Formula	Symmetry	Case	Functional	Magnetic moment [μB per atom]	measured
rhombohedral BiFeO3	-	uniaxial strain ∥ [1-100]: -1%	GGA-PBEsol	0.0	BiFeO3 (perovskite): saturation moment per atom = 0.01 μB (in a saturating field, 5 K, weak ferromagnetism of canted antiferromagnet, epitaxial film, SQUID magnetometry)
Fe6Co6PtNi	P4mm	-	GGA-PBEsol	2.0	-